Within rev-vdW-DF2, MnPSe4 (No. 12) is found to have a net magnetic moment μ of 0.35 μB/atom.